Calculated properties

At the r²SCAN level, C₅Ti₂WZr₂ (space group R3m) (-1% uniaxial strain along [0001]) shows a density of states N(E) averaged over approximately EF ± 0.2 eV of 0.230 states/eV per atom, a strain energy of 1.627 meV/atom and a σ (uniaxial, tension positive) of -4.449 GPa. According to r²SCAN-L, CuInMgNi (space group F4̄3m) has a density of states N(E) averaged over approximately EF ± 0.2 eV of 0.379 states/eV per atom and an average electron speed at the Fermi level of 8.646 10⁵ m/s. At the r²SCAN+rVV10 level, Al₅HfNi₂ (space group I4/mmm) (-1.5% biaxial strain in the (001) plane) shows a density of states N(E) averaged over approximately EF ± 0.2 eV of 0.270 states/eV per atom, a strain energy of 5.410 meV/atom and a mean in-plane stress σ∥ (positive = tensile) of -4.184 GPa. According to r²SCAN, La₂O₂Zr (space group I4/mmm) has a density of states N(E) averaged over approximately EF ± 0.2 eV of 1.447 states/eV per atom. According to optB88-vdW, B₃Nb₂V₂ (space group C2/m) (on the lattice of Nb2V2C3) has a density of states N(E) averaged over approximately EF ± 0.2 eV of 0.402 states/eV per atom. At the MVS level, Ba2InP2 (space group Cmc21) (+1.5% biaxial strain in the (001) plane) (remark: doubtful) shows a density of states N(E) averaged over approximately EF ± 0.2 eV of 0.293 states/eV per atom. At the BEEF-vdW level, CN₂Ti₃Zr₃ (space group P31m) shows a density of states N(E) averaged over approximately EF ± 0.2 eV of 0.980 states/eV per atom, a near-EF spin polarization of 8.27 % and a maximum spin magnetic moment on a single atom of 0.128 μ_B. According to r²SCAN, Re₄TiW₂ (space group I4mm) has a density of states N(E) averaged over approximately EF ± 0.2 eV of 0.729 states/eV per atom.